First-principles data

Formula & Case & Method & Remark & Result \\
\hline
tin substituting for indium together with added fluorine near the amorphous HfO$_2$/amorphous In$_2$O$_3$ interface & 6.6 Å into the a-In$_2$O$_3$ from interface 1 & HSE06 & one site in one model; the passivant doesn't stay bonded at the defect & net spin moment (charge state +1) 1 μB; largest Hirshfeld spin of one atom, on O (charge state +1) 0.51 μB \\
near-interfacial N_Si defect with H incorporated in HfO$_2$-on-Si(001) & 1.8 Å deep in Si, interface 1, top HfO$_2$/Si(001) interface & HSE06 & one site in one model; the passivant doesn't stay bonded at the defect & net spin moment (charge state +2) 0.00 μB \\
interstitial F atom in the vicinity of the a-Al$_2$O$_3$/a-InGaZnO$_4$ interface & host a-Al$_2$O$_3$, depth from interface 1: 0.2 Å, bonded neighbors: 2 Al at q = +1, 3 Al at q = -1 & HSE06 & one site in one model & net spin moment (charge state -1) 0.00 μB; length of the F atom's shortest bond, to Al (charge state -1) 1.905 Å; intrinsic atomic orbital (IAO) charge of the F atom (charge state -1) -0.48 e \\
a Si vacancy near the interface of nitrided SiO2 on Si0.75Ge0.25(110) strained to Si & 2.7 Å into the Si0.75Ge0.25 from interface 1, at a site bonded to 2 Ge + 2 Si & HSE06 & one site in one model; its rebonding leaves an atom further out short of a bond & net spin moment (charge state +1) 1 μB; shortest distance across the vacancy, Si-Ge (charge state +1) 2.40 Å; largest Hirshfeld spin of one atom, on Si (charge state +1) 0.46 μB \\
Co_Mo+O_S complex, two substituents on neighbouring sites, in isolated free-standing monolayer 2H-MoS$_2$ & - & HSE06 & the spin is unsure; such sites, shapes and spins missed their lab check & net spin moment (charge +1) 0.0 μB \\
Zn_Si near the a-SiO$_2$/a-InGaZnO$_4$ interface & d = 1.0 Å from interface 1 into a-SiO$_2$, local coordination 4 × O & HSE06 & one site in one model & net spin moment (charge state +2) 2 μB; length of the Zn atom's shortest bond, to O (charge state +2) 1.779 Å; intrinsic atomic orbital (IAO) charge of the Zn atom (charge state +2) 1.50 e; largest Hirshfeld spin of one atom, on O (charge state +2) 0.98 μB \\
interstitial H near the interface of Si3N4 on GaN(1-100) & 2.2 Å into the GaN from interface 2, bonded to 1 N at charge +1, bonded to 3 Ga at charge -1 & HSE06 & one site in one model; its rebonding leaves an atom further out short of a bond & net spin moment (charge state +1) 0.00 μB; length of the H atom's shortest bond, to N (charge state +1) 1.021 Å; intrinsic atomic orbital (IAO) charge of the H atom (charge state +1) 0.28 e \\
substitutional Sb_Si near the interface of Si$_4$O$_5$N$_2$ with an Si(001) substrate & mixed N/O coordination (1 N, 3 O), 1.2 Å inside a-Si$_4$O$_5$N$_2$ from interface 2 & HSE06 & one site in one model & net spin moment (charge state +1) 0.00 μB; length of the Sb atom's shortest bond, to O (charge state +1) 1.931 Å; intrinsic atomic orbital (IAO) charge of the Sb atom (charge state +1) 1.16 e \\
O vacancy decorated with 2 F atoms near the (001) interface of monoclinic HfO$_2$ on amorphous SiO$_2$ & distance to interface 1 = 5.9 Å, in m-HfO$_2$ & HSE06 & one site in one model; its depth differs with its charge & net spin moment (charge state +2) 0.00 μB \\
oxygen vacancy with an added hydrogen atom near the interface of SiO$_2$ deposited on the polar faces of Al$_{0.25}$Ga$_{0.75}$N & 1.0 Å into a-SiO$_2$ from interface 1, where SiO$_2$ meets the metal-polar (0001) face of Al$_{0.25}$Ga$_{0.75}$N & HSE06 & one site in one model & net spin moment (charge state 0) 1 μB; length of the H atom's shortest bond, to Al (charge state 0) 1.574 Å; intrinsic atomic orbital (IAO) charge of the H atom (charge state 0) -0.20 e; largest Hirshfeld spin of one atom, on Si (charge state 0) 0.63 μB \\
aluminum vacancy (V_Al) in the vicinity of the Al$_2$O$_3$/Al$_{0.25}$Ga$_{0.75}$N(0001) interface & in Al$_{0.25}$Ga$_{0.75}$N, 0.8 Å from interface 1 (Al$_{0.25}$Ga$_{0.75}$N (0001), Ga face, against Al$_2$O$_3$), 3 N + 1 O neighbours & HSE06 & one site in one model; a broken-symmetry spin state & net spin moment (charge state 0) 1 μB; shortest distance across the vacancy, O-N (charge state 0) 3.32 Å; largest Hirshfeld spin of one atom, on N (charge state 0) 0.77 μB \\
O vacancy near the interface of SiO$_2$ on Si$_{0.25}$Ge$_{0.75}$(001) at its own lattice constant & d = 1.6 Å from interface 2 into a-SiO$_2$, local coordination 2 × Si & HSE06 & one site in one model & net spin moment (charge state +1) 1 μB; shortest distance across the vacancy, Si-Si (charge state +1) 3.93 Å; largest Hirshfeld spin of one atom, on Si (charge state +1) 0.54 μB \\